{"compound": "MgRuNiGa", "space_group": "F-43m", "system": "neutral Ni-on-Ga antisite, 32-atom cell", "method": "DFT-r2SCAN", "mean outward shift of the defect site's first shell of neighbours [Å]": -0.024, "largest shift of a host atom [Å]": 0.035}
{"compound": "Cu3Pt2", "space_group": "Pm", "system": "neutral Pt vacancy (site 1 of 4), calculated in a cell of 30 atoms", "method": "DFT-r2SCAN", "mean outward shift of the defect site's first shell of neighbours [Å]": -0.052, "largest shift of a host atom [Å]": 0.081}
{"compound": "GaNb4Se2Te6", "space_group": "Imm2", "system": "neutral Nb on the Te site (site 2 of 3), calculated in a cell of 26 atoms", "method": "DFT-r2SCAN", "mean outward shift of the defect site's first shell of neighbours [Å]": -0.157, "largest shift of a host atom [Å]": 0.291}
{"compound": "Cd4S4TeZn", "space_group": "Cm", "system": "neutral S vacancy (site 4 of 4), calculated in a cell of 30 atoms", "method": "DFT-r2SCAN", "mean outward shift of the defect site's first shell of neighbours [Å]": -0.333, "largest shift of a host atom [Å]": 0.513}
{"compound": "Al3Cu2NiZr3", "space_group": "P31m", "system": "neutral Cu on the Zr site, calculated in a cell of 27 atoms", "method": "DFT-r2SCAN", "mean outward shift of the defect site's first shell of neighbours [Å]": -0.028, "largest shift of a host atom [Å]": 0.069}
{"compound": "spinel Cr2HgSe4", "system": "neutral Cr vacancy, calculated in a cell of 28 atoms", "method": "DFT-r2SCAN", "mean outward shift of the defect site's first shell of neighbours [Å]": 0.034, "largest shift of a host atom [Å]": 0.099}
{"compound": "As3Ir6SiSr", "space_group": "P-6m2", "system": "neutral Ir vacancy (10-fold site), calculated in a cell of 33 atoms", "method": "DFT-r2SCAN", "mean outward shift of the defect site's first shell of neighbours [Å]": -0.040, "largest shift of a host atom [Å]": 0.092}
{"compound": "AgCaSr", "space_group": "I4mm", "system": "neutral Sr vacancy, calculated in a cell of 27 atoms", "method": "DFT-r2SCAN", "mean outward shift of the defect site's first shell of neighbours [Å]": -0.044, "largest shift of a host atom [Å]": 0.598}
{"compound": "InGa2AlAs4", "space_group": "I-42m", "system": "neutral As vacancy, 32-atom cell", "method": "DFT-r2SCAN", "mean outward shift of the defect site's first shell of neighbours [Å]": -0.169, "largest shift of a host atom [Å]": 0.890}
{"compound": "HfO8TiZr2", "space_group": "C2/m", "system": "neutral Ti on the Zr site, calculated in a cell of 36 atoms", "method": "DFT-HSE06", "mean outward shift of the defect site's first shell of neighbours [Å]": -0.094, "largest shift of a host atom [Å]": 0.177}
{"compound": "CuNi8", "space_group": "I4/mmm", "system": "neutral Cu on the Ni site (next to 2 Cu and 10 Ni), calculated in a cell of 27 atoms", "method": "DFT-r2SCAN", "mean outward shift of the defect site's first shell of neighbours [Å]": 0.010, "largest shift of a host atom [Å]": 0.020}
{"compound": "Mo2ReTe8V", "space_group": "Imm2", "system": "neutral Te vacancy (site 2 of 4), calculated in a cell of 24 atoms", "method": "r2SCAN+rVV10", "remark": "doubtful: the cell, or its vacuum, may be too small for this result", "mean outward shift of the defect site's first shell of neighbours [Å]": 0.483, "largest shift of a host atom [Å]": 1.682}
{"compound": "ScZr4Se8", "space_group": "R-3m", "system": "neutral Se vacancy (4-fold site), 26-atom cell", "method": "DFT-r2SCAN", "mean outward shift of the defect site's first shell of neighbours [Å]": -0.019, "largest shift of a host atom [Å]": 0.101}
{"compound": "CoPd2Sc4Zn", "space_group": "R-3m", "system": "neutral Sc vacancy (next to 1 Co, 4 Pd, 6 Sc and 3 Zn), calculated in a cell of 32 atoms", "method": "DFT-r2SCAN", "mean outward shift of the defect site's first shell of neighbours [Å]": -0.198, "largest shift of a host atom [Å]": 1.042}
{"compound": "BiIn2Pt9", "space_group": "P4/mmm", "system": "neutral Pt vacancy (site 2 of 4), calculated in a cell of 24 atoms", "method": "DFT-r2SCAN", "mean outward shift of the defect site's first shell of neighbours [Å]": -0.041, "largest shift of a host atom [Å]": 0.139}
{"compound": "Ga3Mg2Ru", "space_group": "R-3m", "system": "neutral Mg vacancy, calculated in a cell of 24 atoms", "method": "DFT-r2SCAN", "mean outward shift of the defect site's first shell of neighbours [Å]": -0.021, "largest shift of a host atom [Å]": 0.118}